Computed values

- LiYSe2 (space group R-3m): DFT-PBE volume 23.3 Å³ per atom